Simulation summary

We ran r²SCAN on r²SCAN+rVV10 geometries on a polar o-phase (Pca21) ZrO2 (001) film with 6 layers of metal ions and vacuum on both sides (Ps ∥ c, 1×2, 2 OH⁻ added on the face the polarization points toward and 2 H⁺ on the opposite face, 1 La for Zr with 1 F for O per 53 Å² cell, dopants in the first cation layer at the face the polarization points away from) (remark: not checked against measurements) and found that its solution energy of lanthanum for host + hexagonal La2O3 + HF → La-doped host + monoclinic ZrO2 + H2O is -2.593 eV per La.
When a free-standing (111) film of 6 cation layers cut from polar orthorhombic (Pca21) Hf0.5Zr0.5O2 (polar axis c, Hf and Zr in alternate planes, with 1 × (OH⁻ added on the positive face and H⁺ added on the negative face), doped with 2 La for Hf and 1 O vacancy per 45 Å² cell, dopants in the middle layers) is calculated with r²SCAN on r²SCAN+rVV10 geometries (remark: not checked against measurements; the doped film is only metastable), the E_sol (from h-La2O3, releasing m-HfO2) is 0.328 eV per La.